Calculated properties

PBE0-1/3 predicts that Hf substituting for Y (site 2 of 2) in YHBrI in P-6m2 (1 in 8) (remark: doubtful) has a net spin magnetic moment per cell of 0.500 Bohr magnetons and a largest local magnetic moment (spin contribution) of 0.212 Bohr magnetons.
r2SCAN+rVV10 predicts that scandium incorporated on the tungsten sublattice (Sc_W) (next to 6 S) in W2Mo2S5Te3 in #156 (1 in 6) (remark: doubtful) has a net spin magnetic moment per cell of 0.212 Bohr magnetons and a largest local magnetic moment (spin contribution) of 0.040 Bohr magnetons.
DFT (PBEsol) predicts that Bi substituting for Cd (next to 4 Se) in MgCd4S3Se2 in Cm (1 in 12) (remark: doubtful) has a net spin magnetic moment per cell of 0.212 Bohr magnetons and a largest local magnetic moment (spin contribution) of 0.032 Bohr magnetons.
r2SCAN meta-GGA predicts that a neutral Ca vacancy in K2Ca2PAs in P4mm (24-atom cell) has a net spin magnetic moment per cell of 2 Bohr magnetons and a largest local magnetic moment (spin contribution) of 0.355 Bohr magnetons.
DFT (PBEsol) gives a neutral vacant mercury site (Va_Hg) (site 1 of 2) in Hg2Zn5S6Te in #160 (42-atom cell) (remark: doubtful: the moment doesn't fit the electron count, so bands are partly filled on this k-mesh) a net spin magnetic moment per cell of 0.633 Bohr magnetons and a largest local magnetic moment (spin contribution) of 0.068 Bohr magnetons.
r2SCAN+D3(BJ) gives Cl substituting for O (site 3 of 4) in Na2Ca2C3O9 in Amm2 (11.1% Cl) a net spin magnetic moment per cell of 1 Bohr magnetons and a largest local magnetic moment (spin contribution) of 0.228 Bohr magnetons.
DFT (PBEsol) predicts that a neutral vacant indium site (Va_In) (site 3 of 5) in In5Al2Sb7 in #1 (42-atom cell) (remark: doubtful: the moment doesn't fit the electron count, so bands are partly filled on this k-mesh) has a net spin magnetic moment per cell of 0.741 Bohr magnetons and a largest local magnetic moment (spin contribution) of 0.072 Bohr magnetons.
HSE06 hybrid DFT gives indium incorporated on the zinc sublattice (In_Zn) (next to 4 Se) in HgZn3Se2Te2 in #156 (1 in 12) (remark: doubtful: a missing or small moment may come from starting with too little spin, or none) a net spin magnetic moment per cell of 0.000 Bohr magnetons and a largest local magnetic moment (spin contribution) of 0.000 Bohr magnetons.
TM gives a neutral Sr interstitial in SrRuCoO6 in P312 (27-atom cell) a net spin magnetic moment per cell of 3 Bohr magnetons and a largest local magnetic moment (spin contribution) of 1.571 Bohr magnetons.
SCAN+rVV10 predicts that a neutral Ga vacancy (site 1 of 5) in In2Ga5P6As in P1 (42-atom cell) (remark: doubtful) has a net spin magnetic moment per cell of 0.999 Bohr magnetons and a largest local magnetic moment (spin contribution) of 0.154 Bohr magnetons.
DFT (PBEsol) gives phosphorus incorporated on the oxygen sublattice (P_O) (next to 2 Ca and 4 Sr) in Sr3CaO4 in #221 (1 in 16) a net spin magnetic moment per cell of 1 Bohr magnetons and a largest local magnetic moment (spin contribution) of 0.526 Bohr magnetons.
r2SCAN meta-GGA predicts that nickel incorporated on the chromium sublattice (Ni_Cr) (site 2 of 2) in MnCr2SnO6 in #146 (1 in 8) has a net spin magnetic moment per cell of 4 Bohr magnetons and a largest local magnetic moment (spin contribution) of 4.254 Bohr magnetons.